Computed values

According to rSCAN, the scandium hafnium nitride ScHf2N2 in Immm, no. 71 (keeping the ScTi2N2 lattice) has an electronic density of states near the Fermi level (within about 0.2 eV) of 0.498 states/eV per atom.

At the r²SCAN+rVV10 level, intermetallic Ni3Zn in Pm-3m, no. 221 shows an electronic density of states near the Fermi level (within about 0.2 eV) of 0.682 states/eV per atom, a Fermi velocity averaged over the Fermi surface of 3.388 10⁵ m/s, a spin polarisation in the vicinity of the Fermi level of -58.91 % and a maximum site-projected spin moment of 0.505 μB.

At the rVV10 level, MoMn2Al in Fm-3m (-3% biaxial strain in the (001) plane) shows an electronic density of states near the Fermi level (within about 0.2 eV) of 0.811 states/eV per atom, a Fermi velocity averaged over the Fermi surface of 2.320 10⁵ m/s, a spin polarisation in the vicinity of the Fermi level of -71.41 %, a maximum site-projected spin moment of 0.635 μB, an E_strain of 26.62 meV/atom and a mean in-plane stress σ∥ (positive = tensile) of -10.86 GPa.

At the optB86b-vdW level, HfPd3Zn2 in P4/mmm shows an electronic density of states near the Fermi level (within about 0.2 eV) of 0.437 states/eV per atom.

According to GGA-PBEsol, intermetallic Ta2Zr2Ru in I4/mmm, no. 139 (keeping the Ta2Nb2Ru lattice) has an electronic density of states near the Fermi level (within about 0.2 eV) of 0.923 states/eV per atom, an orientationally averaged unscreened plasma frequency of 6.080 eV, an ab-plane unscreened plasma frequency of 6.810 eV, a ħω_p,c of 4.261 eV, an orientationally averaged ρλ figure of merit of 7.235 10⁻¹⁶ Ω m² and a basal-plane resistivity scaling figure of merit (ρ0λ) of 5.837 10⁻¹⁶ Ω m².

At the HSE level, intermetallic ZrTaFe2 in P4/mmm, no. 123 shows an electronic density of states near the Fermi level (within about 0.2 eV) of 0.609 states/eV per atom and a maximum site-projected spin moment of 2.871 μB.

According to DFT-LDA, intermetallic Ti2ZrMo2 in R-3m, no. 166 has an electronic density of states near the Fermi level (within about 0.2 eV) of 1.303 states/eV per atom.

According to r²SCAN, NbSi4C5 in P3m1, no. 156 has an electronic density of states near the Fermi level (within about 0.2 eV) of 0.284 states/eV per atom.

According to rSCAN, the niobium silicide Nb2Si in P63/mmc, no. 194 (keeping the Hf2Si lattice) has an electronic density of states near the Fermi level (within about 0.2 eV) of 0.881 states/eV per atom.

At the HSE level, intermetallic Pt3Cu5 in R-3m, no. 166 (remark: doubtful) shows an electronic density of states near the Fermi level (within about 0.2 eV) of 0.318 states/eV per atom.

At the PBEsol+U+SOC level, EuC2 in I4/mmm (remark: doubtful: the result may owe much to the strain of another method's geometry) shows an electronic density of states near the Fermi level (within about 0.2 eV) of 0.615 states/eV per atom and a maximum site-projected spin moment of 6.499 μB.

At the optB88-vdW level, intermetallic Hf5Ni in P4/mmm, no. 123 (keeping the Hf5Pd lattice) shows an electronic density of states near the Fermi level (within about 0.2 eV) of 1.085 states/eV per atom.

At the HSE level, the vanadium arsenide VAs4 in C2/c, no. 15 shows an electronic density of states near the Fermi level (within about 0.2 eV) of 0.348 states/eV per atom.

According to vdW-DF-C09, intermetallic LaNi2Sn in R-3m, no. 166 has an electronic density of states near the Fermi level (within about 0.2 eV) of 0.805 states/eV per atom and a Fermi velocity averaged over the Fermi surface of 3.737 10⁵ m/s.

At the GGA-PBEsol level, the scandium platinum gallium silicide Sc3PtGa3Si2 in P-62m, no. 189 shows an electronic density of states near the Fermi level (within about 0.2 eV) of 0.434 states/eV per atom, a Voigt–Reuss–Hill shear modulus of 62.45 GPa, a modulus of elasticity (Hill average) of 159.3 GPa, an elastic stiffness constant C11 of 176.9 GPa, an elastic stiffness constant C12 of 88.24 GPa and an elastic stiffness constant C13 of 83.37 GPa.

At the HSE level, the potassium sodium silver fluoride K2NaAgF6 in Fm-3m, no. 225 (remark: doubtful: a missing or small moment may come from starting with too little spin, or none) shows an electronic density of states near the Fermi level (within about 0.2 eV) of 0.836 states/eV per atom.

At the HSE level, the scandium selenide Sc2Se in P63/mmc, no. 194 shows an electronic density of states near the Fermi level (within about 0.2 eV) of 1.321 states/eV per atom.

At the HSE level, intermetallic PtIn4 in Pm-3m, no. 221 (keeping the CoIn4 lattice) shows an electronic density of states near the Fermi level (within about 0.2 eV) of 0.341 states/eV per atom.

At the r²SCAN+SOC level, MgPtPdSn in F-43m shows an electronic density of states near the Fermi level (within about 0.2 eV) of 0.343 states/eV per atom and a Fermi velocity averaged over the Fermi surface of 9.634 10⁵ m/s.

According to HSE, the strontium rhodium boride SrRh2B2 in Fddd, no. 70 has an electronic density of states near the Fermi level (within about 0.2 eV) of 0.124 states/eV per atom.

At the HSE level, Zr2Mo2C3Si in Imm2 shows an electronic density of states near the Fermi level (within about 0.2 eV) of 0.420 states/eV per atom.

At the rVV10 level, the hafnium vanadium sulfide HfV2S6 in P-31m, no. 162 shows an electronic density of states near the Fermi level (within about 0.2 eV) of 0.572 states/eV per atom, a spin polarisation in the vicinity of the Fermi level of 92.56 % and a maximum site-projected spin moment of 1.018 μB.

At the r²SCAN-L level, Sn2MoS3Te3 in P3m1, no. 156 shows an electronic density of states near the Fermi level (within about 0.2 eV) of 0.491 states/eV per atom.

At the r²SCAN level, Au4CuAl in Cmmm shows an electronic density of states near the Fermi level (within about 0.2 eV) of 0.291 states/eV per atom, an orientationally averaged unscreened plasma frequency of 7.834 eV and an orientationally averaged ρλ figure of merit of 9.337 10⁻¹⁶ Ω m².

According to r²SCAN+rVV10, intermetallic Hf2Ru in P-3m1, no. 164 has an electronic density of states near the Fermi level (within about 0.2 eV) of 1.159 states/eV per atom.

At the r²SCAN level, intermetallic Nb6MoZn in I4/mmm, no. 139 shows an electronic density of states near the Fermi level (within about 0.2 eV) of 1.054 states/eV per atom.

According to MS-B86bl, intermetallic HfTa2Al4 in I4/mmm, no. 139 (remark: doubtful: the average over energy may be far from the value at the Fermi level itself, and can even change the other way) has an electronic density of states near the Fermi level (within about 0.2 eV) of 0.330 states/eV per atom.

At the MS0 level, intermetallic MnRhPtAl in F-43m, no. 216 (keeping the MnCoPtAl lattice) shows an electronic density of states near the Fermi level (within about 0.2 eV) of 0.318 states/eV per atom, a Fermi velocity averaged over the Fermi surface of 5.927 10⁵ m/s, a spin polarisation in the vicinity of the Fermi level of 26.46 % and a maximum site-projected spin moment of 3.863 μB.

At the HSE12 level, VRh3 in Pm-3m (-1.5% uniaxial strain along [111]) shows an electronic density of states near the Fermi level (within about 0.2 eV) of 0.338 states/eV per atom, a Fermi velocity averaged over the Fermi surface of 7.032 10⁵ m/s, an E_strain of 5.276 meV/atom and a σ_uniaxial (tensile > 0) of -8.648 GPa.

At the HSE level, SrCaCd2 in Fm-3m (on the lattice of SrCaAg2) shows an electronic density of states near the Fermi level (within about 0.2 eV) of 0.551 states/eV per atom and a Fermi velocity averaged over the Fermi surface of 7.956 10⁵ m/s.

According to HSE03, intermetallic ScPtNiCu in Pmmm, no. 47 has an electronic density of states near the Fermi level (within about 0.2 eV) of 0.210 states/eV per atom and a Fermi velocity averaged over the Fermi surface of 4.762 10⁵ m/s.

According to LDA (VWN), intermetallic Zr3AuZn2 in P4/mmm, no. 123 has an electronic density of states near the Fermi level (within about 0.2 eV) of 0.732 states/eV per atom.